Formula & Space group & Method & Optical reflectivity R at 450 nm [%] & Optical reflectivity R at 550 nm [%] & Optical reflectivity R at 633 nm [%] & Optical reflectivity R at 650 nm [%] \\
\hline
Ga$_2$PdLa$_6$ & P$\bar{6}$2m, no. 189 & r²SCAN & 56 & 61 & 62 & 63 \\
Al$_3$PdRu$_2$ & P4/mmm, no. 123 & r²SCAN & 41 & 40 & 36 & 37 \\
Nb$_2$As & Pnma, no. 62 & r²SCAN & 52 & 55 & 57 & 58 \\
OsHfGe & P$\bar{6}$2m, no. 189 & r²SCAN & 48 & 47 & 40 & 39 \\
Sn$_2$PtNi & P$\bar{3}$m1, no. 164 & r²SCAN & 54 & 52 & 57 & 57 \\
SnHf$_2$N & R3m, no. 160 & r²SCAN & 49 & 52 & 52 & 52 \\
LaCu2GaGe & P4/nmm & r²SCAN & 43 & 45 & 49 & 49 \\
BiLa$_4$NS$_2$ & Cmcm, no. 63 & r²SCAN+rVV10 & 32 & 29 & 26 & 26 \\
Au$_8$Pt & I4/mmm, no. 139 & r²SCAN & 52 & 59 & 66 & 68 \\
Pb$_3$TlCa$_4$ & P4/mmm, no. 123 & r²SCAN & 36 & 66 & 80 & 82 \\
In$_2$Pt$_9$Sb & P4/mmm, no. 123 & r²SCAN & 59 & 65 & 64 & 64 \\
La2Rh2Zn15 & R-3m & r²SCAN & 59 & 63 & 64 & 65 \\
GaCu$_6$Ge & Pmm2, no. 25 & r²SCAN & 56 & 42 & 67 & 71 \\
Au$_4$AgGe & Amm2, no. 38 & r²SCAN & 62 & 73 & 75 & 75 \\
SnY$_4$S$_2$ & Cmcm, no. 63 & r²SCAN+rVV10 & 39 & 38 & 40 & 40 \\
Sn$_4$AuPd$_2$ & C2/m, no. 12 & r²SCAN & 65 & 69 & 70 & 70 \\